DFT results

| Formula | Symmetry | System | Theory | Remark | Result |
|---|---|---|---|---|---|
| (110)-oriented gamma-copper(I) bromide surface | F4̄3m, #216 | 10.1 Å thick film | PBEsol+D3(BJ) | doubtful: it includes the strain energy of another functional's geometry | γ_surf 0.29 J/m^2 |
| Mo4S7Se | P3m1 | Re substituting for Mo (site 3 of 4), 1 in 16 | r²SCAN | doubtful: it includes the strain energy of another functional's geometry | ΔE_sub 1.92 eV |